Relaxed structures from a DFT study of the reaction O-Mg(C5H5)* + H2O → O-Mg(OH)* + CpH (co-reactant's ligand exchange; following O-H* + MgCp2 → O-Mg(C5H5)* + CpH; the grafted Mg is bonded to two O and one OH of the surface) on hydroxylated monoclinic HfO2(-111), with 2.3 terminal OH and 2.3 bridging OH per nm²

They can include metastable forms, forms that only their symmetry keeps from distorting, and reference structures, such as a clean host or a free molecule. Many lattices were held, and may come from another functional. Learned potentials proposed many of the starting structures, and made any amorphous part.

A slab (12 H, 36 Hf, 1 Mg and 79 O atoms), relaxed in r2SCAN+rVV10 with the first 45 atoms held:
128
Lattice="11.8704 0 0 -4.9449 11.0328 0 0 0 27.5" pbc="T T F"
H 5.751 0.775 6.004
H 0.148 4.439 6
H 6.411 8.122 6.001
O 6.536 0.742 6.556
O 0.933 4.409 6.553
O 7.196 8.091 6.554
H 7.313 2.317 6.789
H 1.708 5.995 6.787
H -3.897 9.674 6.787
O 7.827 3.063 7.194
O 2.221 6.74 7.193
O -3.384 10.418 7.194
O 10.59 0.437 7.717
O 4.985 4.115 7.717
O -0.62 7.793 7.717
O 4.18 0.523 7.891
O -1.425 4.201 7.891
O 4.84 7.878 7.891
O 1.743 1.992 8.309
Hf 9.5 2.307 8.263
O 8.008 5.67 8.308
Hf 3.895 5.984 8.263
O 2.403 9.348 8.307
Hf -1.71 9.662 8.263
Hf 6.26 0.164 8.485
O 8.253 0.694 8.528
Hf 3.756 2.563 8.468
Hf 0.655 3.841 8.484
O 2.648 4.372 8.528
Hf -1.849 6.241 8.467
Hf 6.92 7.519 8.484
O -2.957 8.05 8.527
Hf 4.416 9.918 8.467
Hf 0.508 0.409 8.787
Hf 6.774 4.087 8.787
Hf 1.168 7.764 8.787
O 5.817 2.116 9.188
O 0.213 5.793 9.187
O 6.478 9.47 9.187
O -0.556 2.245 9.378
O 5.71 5.923 9.378
O 0.104 9.6 9.378
O 8.502 3.201 9.728
O 2.897 6.879 9.728
O -2.708 10.556 9.728
O 3.709 2.768 10.436
O -1.909 6.447 10.431
O 4.359 10.141 10.442
O 6.628 0.165 10.797
O 1.008 3.821 10.78
O 7.265 7.518 10.785
O 0.208 0.299 10.945
O 6.474 3.969 10.944
O 0.862 7.652 10.936
Hf 5.501 1.974 11.292
Hf -0.116 5.657 11.29
Hf 6.135 9.352 11.318
Hf -0.266 2.275 11.545
Hf 5.995 5.964 11.541
Hf 0.393 9.645 11.52
O 4.225 0.415 11.589
O -1.385 4.092 11.601
O 4.878 7.765 11.603
O 9.622 1.69 11.701
Hf 8.513 3.509 11.744
O 4.021 5.351 11.674
Hf 2.908 7.163 11.743
O -1.585 9.04 11.675
Hf -2.694 10.848 11.764
Hf 8.394 0.096 12.038
Hf 2.756 3.784 11.978
Hf -2.86 7.48 11.975
O 8.016 5.496 12.336
O 2.416 9.153 12.334
O 1.786 1.792 12.352
O 1.629 5.615 12.492
O -3.978 9.31 12.525
O 7.244 1.944 12.551
O 4.556 2.989 12.849
O -1.077 6.678 12.832
O 5.189 10.33 12.88
O -0.239 2.563 13.559
O 5.97 6.227 13.582
O 0.367 9.923 13.552
O 8.785 3.602 13.886
O 3.194 7.18 13.891
O -2.385 10.885 13.941
O 2.436 3.653 14.082
O -3.198 7.344 14.077
O 3.093 11 14.186
Hf 1.493 1.683 14.511
Hf 7.721 5.396 14.505
Hf 2.058 8.991 14.453
Hf 7.622 1.989 14.733
O -0.01 5.081 14.712
O 5.618 1.422 14.826
Hf 4.49 3.211 14.81
Hf 1.979 5.596 14.778
Hf -1.133 6.887 14.797
O 6.212 8.758 14.817
Hf -3.618 9.293 14.802
O 0.255 0.107 15.002
Hf -1.258 3.498 14.999
O 6.511 3.788 15.025
O 0.875 7.414 14.955
Hf 5.183 10.576 14.962
Hf 4.974 7.14 15.054
Hf -0.525 10.79 15.091
O 9.655 1.669 15.276
O 4.048 5.244 15.42
O -1.552 8.911 15.402
O 3.275 1.672 15.597
O -2.348 5.356 15.571
O 3.76 8.933 15.649
O 0.399 2.723 16.088
O 6.666 6.399 16.103
O 1.129 10.002 16.057
H 0.912 3.474 16.492
H 7.181 7.161 16.493
O 1.681 5.035 16.719
O -3.88 8.665 16.722
O 7.46 1.452 16.803
Mg 2.852 10.519 16.842
H 6.555 1.651 17.065
O 4.781 10.725 17.067
H 2.487 4.98 17.242
H -3.07 8.593 17.234
H 10.024 0.553 17.384
